DFT results

the gas-phase ion-pair formation e⁻ + SiCl2(NH3) → SiCl(NH3)⁺ + Cl⁻ + e⁻ by CCSD(T)//ωB97X-D3(BJ) (remark: not checked against measurements) → thermochemical threshold energy at 0 K 7.06 eV
gas-phase dissociative ionization e⁻ + SeMe(NCO) → Se(NCO) + CH3⁺ + 2 e⁻ by CCSD(T)//ωB97X-D3(BJ) (remark: not checked against measurements) → thermochemical threshold energy at 0 K 12.41 eV
gas-phase dissociative ionization e⁻ + Et2S → CH3CH2SCH2CH2⁺ (rearranged) + H + 2 e⁻, parent molecule: diethyl sulfide by CCSD(T)//ωB97X-D3(BJ) (remark: not checked against measurements) → thermochemical threshold energy at 0 K 10.39 eV
gas-phase dissociative electron attachment e⁻ + Ga(allyl) → Ga⁻ + allyl by B2GP-PLYP-D3(BJ)//ωB97X-D3(BJ) (remark: not checked against measurements; an atom's spin-orbit lowering may be too small) → thermochemical threshold energy at 0 K 2.15 eV